According to OFR2, GeV3C3Sn [Amm2] (remark: doubtful: it includes the strain energy of another functional's geometry) has an energy of formation of 0.34 eV/atom.
According to QSGW, orthorhombic germanium(II) sulfide has a calculated band gap of 1.72 eV. Experiment gives GeS (Pnma) a band gap of 1.7 eV (approximate value).